Calculated properties

We ran HSE06 on a Be interstitial defect paired with Mn replacing Ga in GaN (charge +1, spin 5/2, about Cs symmetry, nucleus: Ga with 4 N at 1.90 to 1.96 Å, 3.0 Å from the atom with the most spin, mean of 2 alike) (remark: the isotropic part lacks core polarization) and found that its isotropic hyperfine parameter a(⁶⁹Ga) is 7.67 MHz and its axial hyperfine coupling constant b of ⁶⁹Ga (with A∥ = a + 2b) is 0.76 MHz.